Computed values

crystal	space group	system	theory	remark	result
rock salt MgO	-	substitutional sulfur impurity at the oxygen site, with 1 × 10²⁰ cm⁻³ of charge-neutral defects	PBEsol (partly with r2SCAN force constants) + T-matrix and Boltzmann transport	the same calculation in r2SCAN missed its lab check	mean phonon-defect scattering rate from the mass change alone (2 THz) 0.043 ns⁻¹; mean phonon-defect scattering rate from the mass change alone (3 THz) 0.23 ns⁻¹; mean phonon-defect scattering rate from the mass change alone (4 THz) 0.79 ns⁻¹; mean phonon-defect scattering rate from the mass change alone (6 THz) 5.3 ns⁻¹; mean phonon-defect scattering rate from the mass change alone (8 THz) 13 ns⁻¹; mean phonon-defect scattering rate from the mass change alone (12 THz) 20 ns⁻¹
cubic BAs	F-43m	Sb on As's site, neutral, 1e20 defects/cm³	PBEsol (partly with r2SCAN force constants) + T-matrix and Boltzmann transport	the same calculation in r2SCAN missed its lab check	mean phonon-defect scattering rate from the mass change alone (1.5 THz) 0.11 ns⁻¹; mean phonon-defect scattering rate from the mass change alone (2 THz) 0.43 ns⁻¹; mean phonon-defect scattering rate from the mass change alone (3 THz) 4.3 ns⁻¹; mean phonon-defect scattering rate from the mass change alone (4 THz) 37 ns⁻¹; mean phonon-defect scattering rate from the mass change alone (6 THz) 23 ns⁻¹; mean phonon-defect scattering rate from the mass change alone (8 THz) 27 ns⁻¹
4H-SiC	P63mc	Pd on Si's site, 4H polytype, hexagonal (h) Si site, charge -1, 3 unpaired electrons, no free-carrier scattering, 1e20 defects/cm³	HSE06 (partly with r2SCAN force constants) + T-matrix and Boltzmann transport	the same calculation in r2SCAN missed its lab check on dopants that give free carriers; leaves out scattering by the defect's spin or reorientation; from a small supercell, whose images affect the defect strongly	mean phonon-defect scattering rate from the mass change alone (2 THz) 0.69 ns⁻¹; mean phonon-defect scattering rate from the mass change alone (3 THz) 5.1 ns⁻¹; mean phonon-defect scattering rate from the mass change alone (4 THz) 31 ns⁻¹; mean phonon-defect scattering rate from the mass change alone (6 THz) 360 ns⁻¹; mean phonon-defect scattering rate from the mass change alone (8 THz) 86 ns⁻¹; mean phonon-defect scattering rate from the mass change alone (12 THz) 64 ns⁻¹
bromellite (BeO)	-	substitutional boron impurity at the beryllium site, +1 charge state, 1 × 10²⁰ defects per cm³, excluding phonon scattering by free carriers	HSE06 (partly with r2SCAN force constants) + T-matrix and Boltzmann transport	the same calculation in r2SCAN missed its lab check on dopants that give free carriers	mean phonon-defect scattering rate from the mass change alone (3 THz) 0.0019 ns⁻¹; mean phonon-defect scattering rate from the mass change alone (4 THz) 0.0060 ns⁻¹; mean phonon-defect scattering rate from the mass change alone (6 THz) 0.034 ns⁻¹; mean phonon-defect scattering rate from the mass change alone (8 THz) 0.13 ns⁻¹; mean phonon-defect scattering rate from the mass change alone (12 THz) 1.1 ns⁻¹; mean phonon-defect scattering rate from the mass change alone (16 THz) 1.1 ns⁻¹
diamond cubic Si	-	substitutional yttrium, charge state -1, off-center Y, free-carrier scattering neglected, defect concentration 1×10²⁰ cm⁻³	r2SCAN + T-matrix and Boltzmann transport	this method missed its lab check on dopants that give free carriers; rough, as an atom is too loosely held to be harmonic	mean phonon-defect scattering rate from the mass change alone (1 THz) 0.14 ns⁻¹; mean phonon-defect scattering rate from the mass change alone (1.5 THz) 0.87 ns⁻¹; mean phonon-defect scattering rate from the mass change alone (2 THz) 4.0 ns⁻¹; mean phonon-defect scattering rate from the mass change alone (3 THz) 110 ns⁻¹; mean phonon-defect scattering rate from the mass change alone (4 THz) 94 ns⁻¹; mean phonon-defect scattering rate from the mass change alone (6 THz) 49 ns⁻¹
alpha-Ga$_2$O$_3$	R-3c, rhombohedral	substitutional magnesium impurity at the gallium site, -1 charge state, 1 × 10²⁰ defects per cm³, excluding phonon scattering by free carriers	HSE06 (partly with r2SCAN force constants) + T-matrix and Boltzmann transport	the same calculation in r2SCAN missed its lab check on dopants that give free carriers	mean phonon-defect scattering rate from the mass change alone (1.5 THz) 0.099 ns⁻¹; mean phonon-defect scattering rate from the mass change alone (2 THz) 0.32 ns⁻¹; mean phonon-defect scattering rate from the mass change alone (3 THz) 1.8 ns⁻¹; mean phonon-defect scattering rate from the mass change alone (4 THz) 8.7 ns⁻¹; mean phonon-defect scattering rate from the mass change alone (6 THz) 36 ns⁻¹; mean phonon-defect scattering rate from the mass change alone (8 THz) 46 ns⁻¹
zincite (ZnO)	-	substitutional arsenic impurity at the oxygen site, charge state q = 0, spin S = 1/2, defect density 1×10²⁰ cm⁻³	PBEsol (partly with r2SCAN force constants) + T-matrix and Boltzmann transport	the same calculation in r2SCAN missed its lab check; leaves out scattering by the defect's spin or reorientation; the longest shear waves are probably too slow; sensitive to a small gap between the defect's levels	mean phonon-defect scattering rate from the mass change alone (0.5 THz) 0.010 ns⁻¹; mean phonon-defect scattering rate from the mass change alone (1 THz) 0.16 ns⁻¹
cubic InAs	F-43m, cubic	substitutional fluorine impurity at the arsenic site, q = 0, F displaced into an interstitial–vacancy-like geometry, n$_{def}$ = 1 × 10²⁰ cm⁻³	r2SCAN + T-matrix and Boltzmann transport	this method missed its lab check; the host's gap nearly or wholly closes in this functional; rough, as a distortion around the defect is nearly unstable	mean phonon-defect scattering rate from the mass change alone (0.5 THz) 0.014 ns⁻¹; mean phonon-defect scattering rate from the mass change alone (1 THz) 0.31 ns⁻¹; mean phonon-defect scattering rate from the mass change alone (1.5 THz) 3.5 ns⁻¹; mean phonon-defect scattering rate from the mass change alone (2 THz) 6.5 ns⁻¹
wurtzite AlN	P6$_3$mc, hexagonal	substitutional chlorine impurity at the nitrogen site, neutral, Cl relaxed off-center, defect concentration 1 × 10²⁰ cm⁻³	r2SCAN + T-matrix and Boltzmann transport	this method missed its lab check; the change in the bonds probably reaches beyond the atoms calculated	mean phonon-defect scattering rate from the mass change alone (2 THz) 0.074 ns⁻¹; mean phonon-defect scattering rate from the mass change alone (3 THz) 0.41 ns⁻¹; mean phonon-defect scattering rate from the mass change alone (4 THz) 1.5 ns⁻¹; mean phonon-defect scattering rate from the mass change alone (6 THz) 13 ns⁻¹; mean phonon-defect scattering rate from the mass change alone (8 THz) 30 ns⁻¹; mean phonon-defect scattering rate from the mass change alone (12 THz) 20 ns⁻¹
baddeleyite-type HfO$_2$	-	substitutional tantalum impurity at the hafnium site, +1 charge state, 1 × 10²⁰ defects per cm³, excluding phonon scattering by free carriers	PBEsol (partly with r2SCAN force constants) + T-matrix and Boltzmann transport	the same calculation in r2SCAN missed its lab check on dopants that give free carriers; the change in the bonds probably reaches beyond the atoms calculated; the host's anharmonic force constants fit less well than usual	mean phonon-defect scattering rate from the mass change alone (1.5 THz) 0.00027 ns⁻¹; mean phonon-defect scattering rate from the mass change alone (2 THz) 0.0011 ns⁻¹; mean phonon-defect scattering rate from the mass change alone (3 THz) 0.0092 ns⁻¹; mean phonon-defect scattering rate from the mass change alone (4 THz) 0.027 ns⁻¹; mean phonon-defect scattering rate from the mass change alone (6 THz) 0.034 ns⁻¹; mean phonon-defect scattering rate from the mass change alone (8 THz) 0.0073 ns⁻¹
zinc blende Ge$_{0.5}$Si$_{0.5}$	-	substitutional manganese impurity at the silicon site, 1×10²⁰ neutral defects per cm³, each with 3 unpaired electrons, host modeled as ordered	PBEsol (partly with r2SCAN force constants) + T-matrix and Boltzmann transport	the same calculation in r2SCAN missed its lab check; leaves out scattering by the defect's spin or reorientation; rough, as its electronic state depends on the k-points; the real, disordered material conducts heat much less well	mean phonon-defect scattering rate from the mass change alone (0.5 THz) 0.0017 ns⁻¹; mean phonon-defect scattering rate from the mass change alone (1 THz) 0.030 ns⁻¹; mean phonon-defect scattering rate from the mass change alone (1.5 THz) 0.20 ns⁻¹; mean phonon-defect scattering rate from the mass change alone (2 THz) 1.4 ns⁻¹; mean phonon-defect scattering rate from the mass change alone (3 THz) 8.2 ns⁻¹; mean phonon-defect scattering rate from the mass change alone (4 THz) 4.9 ns⁻¹
zinc-blende GaAs	F-43m	Al on Ga's site, neutral, 1e20 defects/cm³	r2SCAN + T-matrix and Boltzmann transport	this method missed its lab check	mean phonon-defect scattering rate from the mass change alone (0.5 THz) 0.0041 ns⁻¹; mean phonon-defect scattering rate from the mass change alone (1 THz) 0.073 ns⁻¹; mean phonon-defect scattering rate from the mass change alone (1.5 THz) 0.48 ns⁻¹; mean phonon-defect scattering rate from the mass change alone (2 THz) 3.0 ns⁻¹; mean phonon-defect scattering rate from the mass change alone (3 THz) 21 ns⁻¹; mean phonon-defect scattering rate from the mass change alone (4 THz) 4.4 ns⁻¹
α-Al$_2$O$_3$	R-3c, rhombohedral	substitutional bismuth impurity at the aluminum site, with 1 × 10²⁰ cm⁻³ of charge-neutral defects	HSE06 (partly with r2SCAN force constants) + T-matrix and Boltzmann transport	the same calculation in r2SCAN missed its lab check	mean phonon-defect scattering rate from the mass change alone (2 THz) 6.6 ns⁻¹; mean phonon-defect scattering rate from the mass change alone (3 THz) 150 ns⁻¹; mean phonon-defect scattering rate from the mass change alone (4 THz) 480 ns⁻¹; mean phonon-defect scattering rate from the mass change alone (6 THz) 75 ns⁻¹; mean phonon-defect scattering rate from the mass change alone (8 THz) 67 ns⁻¹; mean phonon-defect scattering rate from the mass change alone (12 THz) 42 ns⁻¹
diamond-cubic Ge	-	substitutional vanadium, defect conc. 1E20/cm3, q = -1, 2 unpaired e⁻, excl. free-carrier scattering	r2SCAN + T-matrix and Boltzmann transport	this method missed its lab check on dopants that give free carriers; leaves out scattering by the defect's spin or reorientation	mean phonon-defect scattering rate from the mass change alone (0.5 THz) 0.00097 ns⁻¹; mean phonon-defect scattering rate from the mass change alone (1 THz) 0.017 ns⁻¹; mean phonon-defect scattering rate from the mass change alone (1.5 THz) 0.11 ns⁻¹; mean phonon-defect scattering rate from the mass change alone (2 THz) 0.80 ns⁻¹; mean phonon-defect scattering rate from the mass change alone (3 THz) 3.6 ns⁻¹; mean phonon-defect scattering rate from the mass change alone (4 THz) 2.2 ns⁻¹
bixbyite In2O3	Ia-3	Fe on In's site, S6-symmetric In site, neutral, 5 unpaired electrons, 1e20 defects/cm³	r2SCAN + T-matrix and Boltzmann transport	this method missed its lab check; leaves out scattering by the defect's spin or reorientation	mean phonon-defect scattering rate from the mass change alone (0.5 THz) 0.0041 ns⁻¹; mean phonon-defect scattering rate from the mass change alone (1 THz) 0.062 ns⁻¹; mean phonon-defect scattering rate from the mass change alone (1.5 THz) 0.32 ns⁻¹; mean phonon-defect scattering rate from the mass change alone (2 THz) 1.1 ns⁻¹; mean phonon-defect scattering rate from the mass change alone (3 THz) 10 ns⁻¹; mean phonon-defect scattering rate from the mass change alone (4 THz) 23 ns⁻¹
ZnInGaO$_4$	R3m, rhombohedral	substitutional lanthanum impurity at the zinc site, ordered model, q = +1, n$_{def}$ = 1×10²⁰ cm⁻³, without phonon-carrier scattering	PBEsol (partly with r2SCAN force constants) + T-matrix and Boltzmann transport	the same calculation in r2SCAN missed its lab check on dopants that give free carriers; the real, disordered material conducts heat much less well	mean phonon-defect scattering rate from the mass change alone (0.5 THz) 0.0074 ns⁻¹; mean phonon-defect scattering rate from the mass change alone (1 THz) 0.15 ns⁻¹; mean phonon-defect scattering rate from the mass change alone (1.5 THz) 1.1 ns⁻¹; mean phonon-defect scattering rate from the mass change alone (2 THz) 9.8 ns⁻¹; mean phonon-defect scattering rate from the mass change alone (3 THz) 48 ns⁻¹; mean phonon-defect scattering rate from the mass change alone (4 THz) 32 ns⁻¹